LAK on r2SCAN geometries predicts that a Ga atom (neighbours O at 1.88, 1.89, 2.08 and 2.22 Å; H at 1.54 Å; nearest metal Zn at 2.90 Å; 1.54 Å from the defect) at interstitial H (charge -1; as H on metal; nearest metals Ga at 1.5 Å, Zn at 2.3 Å, Ga at 2.5 Å, Ga at 2.9 Å and Zn at 3.0 Å) in a-InGaZnO₄ (remark: such values missed their lab check; a learned potential made the glass; the structure isn't a minimum in HSE06; usually not the lowest form at this charge) has a ⁷¹Ga quadrupolar coupling constant C_Q of -37.0 MHz and an electric-field-gradient (EFG) asymmetry η of 0.41.
LAK on r2SCAN geometries predicts that a Ga atom (bonded to 4 O; 2.88 Å from the defect) at interstitial H (charge -1; as H on metal; nearest metals Ga at 1.6 Å, Ga at 1.9 Å, Ga at 2.8 Å, Ga at 2.9 Å and Ga at 2.9 Å) in a-Ga₂O₃ (remark: such values missed their lab check; a learned potential made the glass; usually not the lowest form at this charge) has a ⁷¹Ga quadrupolar coupling constant C_Q of 13.7 MHz.
LAK on r2SCAN geometries predicts that a Ga atom (with a share of the trapped electrons; neighbours O at 1.88, 1.90 and 1.98 Å; nearest metal Zn at 2.33 Å; 4.4 Å from the defect) at interstitial H (charge -1; as a hydroxyl; nearest metals Zn at 2.3 Å, Ga at 2.3 Å, Ga at 2.5 Å, Ga at 3.2 Å and Zn at 3.3 Å) in amorphous gallium-zinc oxide (1:1 Ga:Zn) (remark: such values missed their lab check; a learned potential made the glass; it may ionize in a larger cell; metals trap two of the electrons, and in HSE06 such forms are almost never as stable as charge +1; includes a lasting rearrangement of the glass) has a ⁷¹Ga quadrupolar coupling constant C_Q of -22.3 MHz and an electric-field-gradient (EFG) asymmetry η of 0.19.
DFT-r2SCAN predicts that a Ga atom (bonded to 4 O; 3.72 Å from the defect) at an O vacancy (charge 0; the missing O was bonded to 1 In, 1 Ga and 2 Zn; nearest metals Zn at 1.6 Å, Zn at 1.7 Å, In at 2.1 Å, Ga at 2.9 Å and Ga at 3.7 Å) in amorphous InGaZnO_x (In/Ga/Zn molar ratio 1/1/2) (remark: such values missed their lab check; a learned potential made the glass; includes a lasting rearrangement of the glass) has a ⁷¹Ga quadrupolar coupling constant C_Q of -21.2 MHz and an electric-field-gradient (EFG) asymmetry η of 0.48.
LAK on r2SCAN geometries predicts that a Ga atom (with a share of the trapped electrons; neighbours O at 1.86, 1.97, 1.99 and 1.99 Å; nearest metal In at 2.78 Å; 1.85 Å from the defect) at an O vacancy (charge 0; the missing O was bonded to 2 In and 1 Ga; nearest metals In at 1.6 Å, Ga at 1.9 Å, In at 2.0 Å, Ga at 3.2 Å and Ga at 3.2 Å) in amorphous InGaZnO_x (In/Ga/Zn molar ratio 1/3/2) (remark: such values missed their lab check; a learned potential made the glass; the sign means little, as η is near 1) has a ⁷¹Ga quadrupolar coupling constant C_Q of 5.7 MHz and an electric-field-gradient (EFG) asymmetry η of 0.76.
HSE06 on r2SCAN geometries gives a Ga atom (bonded to 4 O at 1.82 to 1.89 Å) (the lower in coupling of 2 such) in amorphous InGaZnO_x (In/Ga/Zn molar ratio 2/2/1) (defect-free, quenched sample 1) (remark: such values missed their lab check; a learned potential made the glass) a ⁷¹Ga quadrupolar coupling constant C_Q of -21.1 MHz.
LAK on r2SCAN geometries predicts that a Ga atom (bonded to 6 O at 1.90 to 2.16 Å) in amorphous InGaZnO_x (In/Ga/Zn molar ratio 1/4/1) (defect-free, quenched sample 2) (remark: such values missed their lab check; a learned potential made the glass) has a ⁷¹Ga quadrupolar coupling constant C_Q of -21.6 MHz.